DFT results

Compound, Space group, System, Theory, Remark, Result
metathesis reaction BCl3 + AlH(CH3)2 → BHCl2 + Al(CH3)2Cl in the gas phase, -, -, ωB97X-D3(BJ), -, entropy of the singlet transition state for step 2 of 2 relative to the separated reactants at 298 K and 1 bar -162.0 J/(mol K); zero-point part of the activation enthalpy with respect to the separated reactants in step 2 of the 2-step singlet mechanism 11.3 kJ/mol
"vacancy-compensated Mg-doped Pca2₁ Hf0.5Zr0.5O2, Mg on 3.12% of cation sites and vacancies on 1.56% of O sites", -, "(111) film at 0% biaxial strain, one quasi-random Zr16Hf15MgO63 cell", HSE06 on r²SCAN+rVV10 geometries, not checked against measurements, calculated band gap (counting any defect levels) 5.25 eV
"free-standing HfO2 slab (parent phase: monoclinic P21/c, orientation: (-111), cation layers: 6)", -, "bare, doped with 2 Sm for Hf and 1 O vacancy per 44 Å² cell, dopants in the second cation layer", r²SCAN+rVV10, not checked against measurements, average effective coordination number of Sm 7.1; ⟨d_bond⟩ of Sm 2.344 angstrom; average Bader charge on the samarium atoms 2.13 e; shortest interatomic distance d(Sm–Sm) 3.66 angstrom; min. V_O–Sm spacing 3.44 angstrom; average bond vector change in regions remote from the dopants 0.06 angstrom
tetragonal Al3Nb (niobium trialuminide), No. 139, "W_Al, the 4d Al site, D022 structure", PBEsol + defect scattering theory, "not checked against measurements; only the initial slope, as a whole at.% may add far less; may not be converged with the cell's size; spin-orbit coupling would change it", Tr(Δρ_0)/(3c) (c → 0) 182 μΩ cm per at.%
gas-phase dissociation GaMe2(NSi2H6)⁻ → GaMe(NSi2H6) + CH3⁻, -, -, ωB97M-V//ωB97X-D3(BJ), not checked against measurements, dissociation energy D_0 3.54 eV
low-cristobalite SiO2(101) (single-silanol coverage: 4.9 nm⁻²), -, "band of the skeletal bend at N bonded to two C and Hf (mixed with the torsion of CH3 bonded to N; Hf-N stretch of N bonded to two C and Hf; one mode per cell) at the reacting site after the step O-Hf(C5H5)(NMe2)2* → O-HfH(C5H5)(NMe2)* + MeN=CH2 (earlier: HfCp(NMe2)3 binds at O-H and loses NMe2 as HNMe2), 1.6 nm² cell", GGA-PBEsol, "not checked against measurements; the product may have lower forms; rough, from few k-points", "infrared intensity per cell, sum of the two in-plane polarizations 1.6 km/mol"
amorphous HfF4, -, "ligand transfer F* + Hacac → acac* + HF, which hands acac to a top Hf atom (originally bonded to 6 F), 1.39 nm² cell", transition-state theory on RPBE//r²SCAN+rVV10, r2SCAN+rVV10 missed its lab check on barriers; a higher saddle may lie on the way; one site of one small amorphous model; the products lie above the transition state, log10(k/s⁻¹) from the adsorbed state at 150 °C 2.1; log10(k/s⁻¹) from the adsorbed state at 250 °C 4.0; log10(k/s⁻¹) from the adsorbed state at 350 °C 5.4
"Al(N(CH3)2)2 + ScBr3 → Al(N(CH3)2)2Br + ScBr2 (all species adsorbed, Al3Sc(111), Al/Sc termination)", -, -, optB88-vdW//rev-vdW-DF2, the same calculation in rev-vdW-DF2 missed its lab check; the top lies below the separated reactants or products, activation energy relative to the separately adsorbed reactants 0.51 eV